First-principles data

We ran HSE06-D3(BJ)//r2SCAN+rVV10 on the reaction BuPO3H2* → BuPO3H2 at a full inhibitor layer of butylphosphonic acid (bound by BuPO3H2 + OH* → PC4H10O3* + H2O; 3.4 per nm²) on amorphous TiO2 surface bearing 4.1 OH groups per nm² (1.46 nm² supercell) (remark: r2SCAN+rVV10 missed its lab check on layers' densities and losses; one patch of a glass that a learned potential made) and found that its reaction energy to the adsorbed products is 1.19 eV, its energy of reaction to the separated products is 2.86 eV and its energy required to desorb the gaseous product is 1.68 eV. We ran HSE06-D3(BJ)//r2SCAN+rVV10 on the reaction SiMe3(NMe2) → SiMe3* + NMe2* (dissociative adsorption) on unfunctionalized a-HfO2 (1.19 nm² supercell) (remark: r2SCAN+rVV10 missed its lab check on barriers; one patch of a glass that a learned potential made) and found that its energy barrier relative to the adsorbed reactants is 0.80 eV, its transition-state energy relative to the separated reactants is -1.05 eV, its reverse activation energy is 1.51 eV and its overall energy barrier (largest rise from any state to a subsequent one) is 0.80 eV. We ran DFT-LDA on polar orthorhombic (Pca21) HfO2 with Zr on 75% of the cation sites (zero stress, single Zr24Hf8O64 SQS, homogeneous polarization switching via the tetragonal phase) (remark: the same calculation in r2SCAN+rVV10 missed its lab check; real films switch at far lower fields) and found that its ideal coercive field from the steepest point of the switching energy profile, forward is 12.9 MV/cm and its intrinsic E_c from the steepest slope of the path (backward) is 12.8 MV/cm. When Mn segregated to the coincidence interface between Mo(001) and TiN(001) (A = 0.79 nm² per solute, coincidence lattice of 8:9 surface meshes, azimuthal rotation 45°, TiN strained by -0.7% and -0.7%) is calculated with RPBE (remark: not checked against measurements; an idealized interface, with no sites tried inside the TiN), the min E_seg vs. substitutional solute in bulk Mo (E_seg < 0: segregation favored) is -1.26 eV. When wurtzite GaN with 41.7% Sc on the cation sublattice, the Sc atoms filling neighboring basal planes in turn (fully relaxed Ga28Sc20N48 supercell) is calculated with HSE, the unit-cell dimension a is 3.314 angstrom and the lattice constant c is 5.297 angstrom. When the gas-phase reaction Ga(NMe2)2(OH) → Ga(NMe2)2 + OH is calculated with CCSD(T)//PBE0-D3(BJ) (remark: not checked against measurements), the bond dissociation energy at 298 K (as an enthalpy) is 442.6 kJ/mol. When boron substituting for aluminum (B_Al) in zinc-blende aluminum antimonide is calculated with r2SCAN+rVV10, the Bader charge on B for defect charge state q = 0 is -0.28 e. We ran r2SCAN+rVV10//rev-vdW-DF2 on the dissociation of SiClF2* into SiF2* and Cl* on Si-terminated hexagonal MoSi2(10-11) (remark: the same calculation in rev-vdW-DF2 missed its lab check; the saddle has no imaginary mode on a rigid slab) and found that its barrier height from the adsorbed reactant to the transition state is 0.12 eV. When an O vacancy (charge +1; the missing O was bonded to 2 In and 1 Ga; nearest metals In at 2.0 Å, In at 3.0 Å, Ga at 3.1 Å, Ga at 3.2 Å and Ga at 3.3 Å) in amorphous In-Ga oxide (In:Ga = 1:1) is calculated with LAK on r2SCAN geometries (remark: not checked against measurements; a learned potential made the glass; this form is never the stable one in HSE06), the square root of the second central moment of the full EPR spectrum due to In, Ga and H hyperfine interactions is 774.8 mT, the square root of the second central moment of the full EPR spectrum due to In, Ga and H hyperfine interactions without the nucleus contributing most is 16.2 mT and the spin delocalization (participation ratio, fraction of the ~180-atom cell) is 0.020. When an isolated pair of neutral O and Ga atoms (lowest electronic state found, classical scattering by the repulsive part of the potential, by centre-of-mass energy) is calculated with scalar-relativistic CCSD(T) (remark: not checked against measurements; less sure, as one determinant describes the pair poorly), the σ_MT(E = 3000 eV) is 0.288 Å². When a hydrogen interstitial (H_i) in tungstenite (tungsten disulfide) (P63/mmc, no. 194) (2H polytype, at the measured lattice, charge +1, atom: W with 1 H at 1.85 Å and 6 S at 2.39 to 2.44 Å, 1.9 Å from the defect) is calculated with r2SCAN ΔSCF (remark: such values missed their lab check, which had only other elements), the W 4f core-level binding energy shift from the defect-free crystal is 0.83 eV, the initial-state contribution to the W 4f core-level shift relative to the perfect crystal is 0.81 eV and the ΔE_B(W 4f) due to final-state effects (vs. the pristine host) is 0.02 eV. We ran ωB97M-V//r2SCAN+rVV10 with a CCSD(T) cluster correction on the reaction SiH2(g) + H* → SiH3* (insertion in a surface bond) at a surface Si atom on H-covered Si(001)-2×1, strained by +3.0% in its plane (2.51 nm² cell) (remark: not checked against measurements; a structure isn't fully relaxed) and found that its ΔE_rxn from the separated reactants to the product is -2.74 eV. When the aqueous conversion of [WO(OH)4(H2O)]⁻ (distorted octahedral, doublet) to [WO(OH)4]⁻ (square pyramidal, doublet) (balanced with H2O(l)) is calculated with LC-ωPBE-D3(BJ)/SMD//B3LYP-D4 with no outer waters (remark: not checked against measurements), the standard-state Gibbs free energy change (25 °C) is -19.0 kJ/mol. When (La, Nb) co-doped monoclinic HfO2 (P21/c) with 6.25% La and 6.25% Nb on the cation sites (epitaxially strained to the (001) plane of the polar phase at 0% biaxial strain, in its own lowest-energy orientation, single Hf28La2Nb2O64 SQS) is calculated with r2SCAN+rVV10, the V per cation is 34.63 Å³ and the mean in-plane stress (tensile positive) is -0.8 GPa. We ran r2SCAN+rVV10 on an unsupported w-GaN(0001) film (P6_3mc, 6 cation layers) ((2×2) surface cell, NH2⁻ on the positive face and H⁺ on the negative face, 3 of each added per 35 Å²) (remark: not checked against measurements) and found that its layer-resolved ECoN, cation layer 1 from the positive (P+) polar surface is 3.9, its layer-resolved ECoN, cation layer 2 from the positive (P+) polar surface is 4.0, its layer-resolved ECoN, cation layer 3 from the positive (P+) polar surface is 4.0, its layer-resolved ECoN, cation layer 4 from the positive (P+) polar surface is 4.0, its layer-resolved ECoN, cation layer 5 from the positive (P+) polar surface is 4.0 and its layer-resolved ECoN, cation layer 6 from the positive (P+) polar surface is 4.0. When one Al atom replacing W in the W(110)/a-HfO2/W(110) structure with 6.2 added O per nm² (topmost electrode plane facing the oxide at interface 1, 2 O + 6 W ligands, N_s = 8.8×10¹³ cm⁻²) is calculated with r²SCAN (remark: one site in one model; includes a wider rearrangement of the stack; only its sign was checked against measurements), the ΔSBH for electrons (positive = increase in effective work function) is 0.01 eV. We ran ωB97M-V/SMD//B3LYP-D4 on acid hydrolysis of the Zr–N bond by aqueous H3O⁺ in the ZrF3-NHZr(OH)3 cluster model of an oxidized zirconium nitride surface (with 3 extra water molecules treated explicitly, 1 mol L⁻¹ etchant, via hydrolysis) (remark: this method missed its lab check; includes the metal's uptake of water; the metal may hold too few waters; forms with a further bridge, which can be much lower, were left out) and found that its ΔG(separated reactants → reactant complex) at 25 °C is -165.2 kJ/mol, its transition-state Gibbs energy with respect to the separated reactants (Zr–N scission, 25 °C) is -113.2 kJ/mol and its G(product complex) − G(separated reactants) at 25 °C is -230.5 kJ/mol. We ran transition-state theory on rev-vdW-DF2//r2SCAN+rVV10 on the reaction [C6H6N]* + GaMe3 → Me* + [C6H6N]GaMe2 (GaMe3 = trimethylgallium) at a full inhibitor layer of aniline (bound by aniline + OH* → C6H6N* + H2O; 4.5 per nm²) on amorphous Al2O3 with 7.2 OH per nm² (1.11 nm² cell, gas at 10 Pa) (remark: not checked against measurements; from a constrained structure, not a true saddle; one patch of a glass that a learned potential made; the slab has a lower form; with estimated vibrations) and found that its log10 of the site-normalized net reaction rate in s⁻¹ at 150 °C, with competing channels neglected is -29.3, its log10 of the site-normalized net reaction rate in s⁻¹ at 250 °C, with competing channels neglected is -24.3 and its log10 of the site-normalized net reaction rate in s⁻¹ at 350 °C, with competing channels neglected is -21.0. When a short-circuited metal-insulator-metal stack of hexagonal wurtzite AlN(0001) with MoO2-terminated SrMoO3(001) on both sides (8 cation planes thick, cubic perovskite SrMoO3 strained to fit the film, single domain, planes counted from the interface that the polarization points away from) is calculated with r2SCAN+rVV10 (remark: not checked against measurements; an electrode reconstructed; an interface reacted), the layer-resolved density of states at E_F for cation layer 7 is 0.0015 per eV per cation and the layer-resolved density of states at E_F for cation layer 8 is 0.0068 per eV per cation. We ran r²SCAN on an O atom (bonded to 3 In and 1 Zn; 3.31 Å from the defect) at an O vacancy (charge 0; the missing O was bonded to 3 In and 1 Zn; nearest metals In at 1.7 Å, Zn at 1.8 Å, In at 2.2 Å, In at 3.0 Å and In at 3.3 Å) in amorphous In-Zn oxide (In:Zn = 2:1) (remark: not checked against measurements; a learned potential made the glass; it may ionize in a larger cell; with the core hole its sign may differ) and found that its O 1s BE shift (initial state only) vs. mean O BE of the defect-free film is -0.06 eV and its O 1s binding energy shift in the initial-state approximation, relative to the same atom without the defect is -0.06 eV. We ran LAK on r2SCAN geometries on an O atom (bonded to 2 In, 1 Ga and 1 Zn; 3.45 Å from the defect) at an O vacancy (charge +2; the missing O was bonded to 2 In and 2 Zn; nearest metals Zn at 1.6 Å, Zn at 1.9 Å, In at 2.5 Å, In at 2.6 Å and Ga at 3.0 Å) in a-InGaZnO4 cooled at a rate of 270 × 10¹² K/s (remark: such values missed their lab check; a learned potential made the glass; includes a lasting rearrangement of the glass) and found that its ¹⁷O C_Q is 2.57 MHz. We ran harmonic transition-state theory on optB88-vdW//rev-vdW-DF2 on the reaction SiBrCl3* → SiCl3* + Br* on Si-terminated C54-TiSi2(111) (remark: the same calculation in rev-vdW-DF2 missed its lab check on barriers) and found that its log10 of the rate constant of the forward reaction in s⁻¹ at 200 °C is 7.4, its log10 of the rate constant of the forward reaction in s⁻¹ at 300 °C is 8.3, its log10 of the rate constant of the forward reaction in s⁻¹ at 400 °C is 8.9, its log10 k_b (s⁻¹ per site, unit coverages) at 300 °C is 0.6 and its log10 of the reaction probability per gas-surface collision at 300 °C is -4.0. We ran GGA-PBEsol on BGe3Nb5 (P63/mcm, no. 193) (DFT-r2SCAN optimised crystal structure) and found that its v_F (Fermi-surface average) is 3.80 ×10⁵ m/s. When a vacancy of As in zinc-blende AlAs (F-43m) (in its lowest form at each charge) is calculated with HSE (remark: not checked against measurements), the trace of the relaxation volume tensor for q = -1, E_F at the VBM is -25.4 Å³, the relaxation volume in charge state -1 with the Fermi level at the conduction band minimum is -21.9 Å³, the min. slope of formation energy vs. (001) biaxial tensile strain across orientational variants of the defect, q = -1, E_F = VBM is 33 meV/%, the (dE_f/dε_∥)_max over orientations, (001) biaxial strain, tension positive, q = -1, E_F = E_VBM is 310 meV/%, the minimum ∂E_form/∂ε over orientations, uniaxial tension along [110] with lateral relaxation, charge state -1, Fermi level at E_v is 16 meV/% and the maximum strain derivative of the defect formation energy over orientations, uniaxial tension along [110], charge state -1, Fermi level at the VBM is 152 meV/%.